First-principles data

At the PET-MAD-S 1.6 (machine-learned potential) level, In2Ga2Al3As7 in R3m shows a volume per atom of 24.4 Å³ per atom.

According to HSE06, MgGa in R-3m, rhombohedral has a DOS within ~0.2 eV of E_F of 0.346 states/eV per atom and a mean carrier speed at the Fermi energy of 11.86 10⁵ m/s.

According to PET-OMat-S (machine-learned potential), Ta2VCo2Mo in C2/m, monoclinic has a G_Hill of 76.58 GPa, a Hill-averaged Young's modulus of 204.4 GPa, a Poisson's ratio (Voigt–Reuss–Hill average) of 0.335, a speed of sound (longitudinal, polycrystalline) of 5.055 km s⁻¹, a transverse sound velocity v_t of the polycrystalline aggregate of 2.520 km s⁻¹ and a Debye characteristic temperature from elastic data of 346.1 K.

According to PET-OMAD-S (machine-learned potential), BaZn2AgSi in I4mm, tetragonal has a volume per atom of 21.0 Å³ per atom.

According to HSEsol+SOC, Zr2AgIn in Cmmm has a DOS within ~0.2 eV of E_F of 0.695 states/eV per atom and a mean carrier speed at the Fermi energy of 4.876 10⁵ m/s.

According to PBEsol, Na3LuI6 in R3, rhombohedral (remark: doubtful) has a m_e* of 1.28 m0.

At the r2SCAN+rVV10 level, CuAu-ordered CuAlSe2 (remark: doubtful) shows a min. optical phonon freq. at Γ (imag. as negative) of 49.71 cm^-1.

According to BLYP+D3, F in R-3m, rhombohedral has a min. optical phonon freq. at Γ (imag. as negative) of 100.1 cm^-1.

At the HSE06+D3(BJ) level, AsSbSeTe2 in C2/m, monoclinic shows a calculated electronic band gap of 0.31 eV.

According to r2SCAN+D3(BJ), PdTeIBr in P2_1/m, monoclinic has an E_form of -0.50 eV atom⁻¹.

According to LDA, YInSi2O7 in C2, monoclinic (remark: doubtful: it includes the strain energy of another functional's geometry) has an E_form of -3.04 eV atom⁻¹.

At the mBEEF level, ZrSn2SSe5 in P3m1, trigonal (on the lattice of TiSn2SSe5) shows a calculated smallest direct gap of 1.258 eV.